DFT results

When Si substituting for C in W2C (Pbcn) (1 in 8) is calculated with HSE06, the substitution energy E_sub is 3.83 eV. When La₂NiPtSn (Pm, No. 6) is calculated with MACE-MPA-0 (machine-learned potential), the mixing energy relative to La₂Ni₂Sn and La₂Pt₂Sn in the Cmmm structure is -12.64 meV/atom. We ran r2SCAN+SOC on Mg3AuZn8 (R3m) and found that its DOS near EF (about ±0.4 eV) is 0.234 states/eV per atom. When a Mg₆AgAl(100) slab (I4/mmm, No. 139) (6.7 Å film) is calculated with PBEsol, the DOS near EF (about ±0.2 eV) is 0.466 states/eV per atom. We ran r²SCAN on Sb substituting for As (next to 4 Y and 2 Zr) in Y3ZrAs4 (Cmmm) (1 in 16) and found that its substitution energy E_sub is 1.16 eV. We ran r²SCAN on a neutral Pd-on-Ga antisite in Pd4CuGaAs (P4/mmm) (28-atom cell) and found that its DOS near EF (about ±0.4 eV) is 0.341 states/eV per atom. We ran PBEsol on gold incorporated on the nickel sublattice (Au_Ni) (site 4 of 4) in Mn₃Co₃Ni₄ (P4mm, No. 99) (25% Au) and found that its unit cell dimension a is 2.670 angstrom, its c-axis length is 16.76 angstrom, its average nearest-neighbor distance at the 12-coordinate dopant site is 2.733 angstrom and its relative change in volume per atom is 14.60 %. We ran PBEsol on Ru₂Co₄Cu (P3m1, No. 156) and found that its unit cell dimension a is 2.572 angstrom and its c-axis length is 28.31 angstrom. We ran PBEsol on NaHClBr (Cm, No. 8) (remark: without LO-TO splitting) and found that its highest phonon wavenumber at q = 0 (without LO–TO splitting) is 1224 cm⁻¹. When Cd2Hg3Se2TeS2 (Pm) is calculated with PET-OMat-S (machine-learned potential), the K0 is 43 GPa. When a V₄Fe₅Al(110) slab (P4/mmm, No. 123) (8.0 Å film) is calculated with MACE-MPA-0 (machine-learned potential), the surface energy is 2.30 J m-2. We ran PBEsol on a LuTeH(11-20) slab (P-6m2, No. 187) (7.7 Å film) and found that its surface energy is 0.88 J m-2. When Sn substituting for Sb in Sr3Pd4Bi2Sb2 (P-3m1) (16.7% Sn) is calculated with PBEsol, the DOS near EF (about ±0.4 eV) is 0.410 states/eV per atom. When a neutral Sn vacancy in MgPt6Sn (P4/mmm) (32-atom cell) is calculated with r²SCAN, the average outward displacement of the defect's nearest neighbors is -0.058 angstrom and the maximum host-atom displacement is 0.063 angstrom. We ran HSE06 on a Sr₂ZnPAs(110) slab (Cmc2₁, No. 36) (4.1 Å film) and found that its surface energy is 0.66 J m-2. When the (110) surface of Si (C2/m) (10.8 Å film, hydrogen-capped) is calculated with PBEsol, the electron affinity is 3.54 eV. When a Ta₅Mo₄Co(110) slab (P4/mmm, No. 123) (9.0 Å film) is calculated with PBEsol, the DOS near EF (about ±0.2 eV) is 0.841 states/eV per atom. We ran PBEsol on a neutral C vacancy in Y5C (R-3m) (24-atom cell, Y-rich) and found that its defect formation energy is 0.30 eV. When yttrium incorporated on the titanium sublattice (Y_Ti) in L12 TiRh₃ (12.5% Y) is calculated with r2SCAN+rVV10, the DOS near EF (about ±0.4 eV) is 0.844 states/eV per atom. We ran PBEsol on a neutral cadmium vacancy (V_Cd) (site 1 of 4) in Cd₇S₅Se₂ (I-4m2, No. 119) (28-atom cell) (remark: doubtful: the moment doesn't fit the electron count, so bands are partly filled on this k-mesh) and found that its computed width of the largest electronic gap close to EF is 0.821 eV and its computed energy separation between the highest filled and lowest empty states is 0.000 eV. When an ordered In₀.₄Al₀.₆Sb(100) slab (I-4m2, No. 119) (6.7 Å film) is calculated with HSE06, the computed direct band gap is 0.983 eV. We ran HSE06+D3 on BaSe₂O₅ (C2/c, No. 15) and found that its computed energy band gap is 4.50 eV. We ran PBEsol on a neutral sulfur interstitial (Sᵢ) in CaLa₅S₈ (I-4, No. 82) (28-atom cell, from the pure elements) and found that its defect formation energy is 0.88 eV. We ran r2SCAN+SOC on a Sc₂HfGe₂(100) slab (P4/mbm, No. 127) (3.6 Å film) (remark: doubtful: it includes the strain energy of another functional's geometry) and found that its surface energy is 1.91 J m-2.